WC run on ordered PbTe0.5S0.5 in R-3m, No. 166 (remark: doubtful: it includes the strain energy of another functional's geometry) finished: E_form = -0.43 eV per atom